With DFT-PBEsol, we obtain for Ba1 Pt1 Sr1 [No. 216] a calculated E$_{gap}$ of 0.00 eV.
Calculations on the (10$\bar{1}$0) surface of Ir1 La3 Pd2 Sn3 [No. 189] (6.5 Å thin film) with r2SCAN+SOC yield a calculated E$_{gap}$ of 0.00 eV.